Computed values

HfTi3O5 [C2/m] by r²SCAN+U (remark: the magnetic order is undecided) => magnetization M 0.13 Bohr magnetons per atom
Au$_2$WSiTe$_5$ [P-4m2, #115] by r²SCAN+rVV10 => magnetization M 0.00 Bohr magnetons per atom
ordered MgTe$_{0.8}$S$_{0.2}$ [I-4m2, #119] by r²SCAN+rVV10 => magnetization M 0.00 Bohr magnetons per atom
NiTi2Te5 [P21/m] by r²SCAN+rVV10 (remark: the magnetic order is undecided) => magnetization M 0.04 Bohr magnetons per atom